DFT results

formula; space group; system; method; result
SrAu2S2; I41/amd; -; HSEsol; formation energy from the elements -1.0 eV/atom
BaSi4O9; P-6c2; -; r²SCAN, of the electrons alone, at long wavelengths; "optical birefringence 0.025; refractive index 1.660"
Ge2 Pd13; No. 2; (023) surface; r²SCAN; surface energy 1.4 J/m²
Al6 Mo1 Nb1; No. 123; -; r²SCAN; formation energy from the elements -0.4 eV/atom
Ge1 H6 K2; No. 225; -; r²SCAN+rVV10; magnetic moment per atom 0.0 μ_B/atom
V4AlC3 MAX phase; -; -; r²SCAN; calculated band-gap energy 0.0 eV
Nb1 Pd12 Sc3; No. 229; -; r²SCAN; magnetic moment per atom 0.0 μ_B/atom
Cd1 O6 Sn1 Te1; No. 149; -; HSEsol; calculated band-gap energy 3.4 eV